Simulation summary

## RhNi3 [Pm-3m, cubic]
HSEsol results
electronic density of states near the Fermi level (within about 0.2 eV): 0.462 states/eV per atom
spin polarization near the Fermi level: -60.83 %
largest atomic spin magnetic moment: 1.108 μB

## NbW3Mo2 [Imma, orthorhombic], (1 1 0) facet, 6.1 Å film
GGA-PBEsol results
electron work function: 4.00 eV

## HfIrCoIn [Imm2]
GGA-PBEsol results
total magnetic moment per atom: 0.25 μB/atom

## Sr3Pd [Cmcm], Ba substituting for Sr (14-fold site), 1 in 18
r2SCAN+SOC results
electronic density of states near the Fermi level (within about 0.4 eV): 0.696 states/eV per atom

## AgGaP2Se6 [P-31c], sheet, 1 layer
HSE06+D3 results
calculated min. direct gap: 2.032 eV
experimental value: bulk AgGaP2Se6 (α, orthorhombic, Pbca): band gap = 2.6 eV

## TiMo2Al8 [Cm]
GGA-PBEsol results
electronic density of states near the Fermi level (within about 0.4 eV): 0.449 states/eV per atom

## ordered PdGe0.5Si0.5 [P2_1, monoclinic], (1 0 0) facet, 14.8 Å film
r2SCAN+rVV10 results
electron work function: 4.71 eV

## Ta7BiGa4C4 [P-3m1, trigonal], far pair
HSE results
remark: doubtful: it includes the strain energy of another functional's geometry
defect–defect interaction energy (negative if attractive): -0.290 eV

## Cd5S4Te [I-4m2], (100) surface, 6.3 Å film
HSE results
⟨dNN⟩: 2.525 angstrom
film thickness measured between the outermost atomic centers: 5.029 angstrom
shortest interatomic distance: 2.474 angstrom

## TiNiSi-type LaPdSn, (0 0 1) facet, 7.9 Å film
r²SCAN results
electron work function: 2.89 eV

## Pt3In2 [P63/mmc], Tl substituting for In (site 2 of 3), 1 in 16
HISS results
remark: doubtful
electronic density of states near the Fermi level (within about 0.4 eV): 0.144 states/eV per atom

## Fe3Co2Pd [P4/mmm, tetragonal], (1 0 1) facet, 10.4 Å film
optB88-vdW results
remark: doubtful: it includes the strain energy of another functional's geometry
E_surf: 2.45 J/m²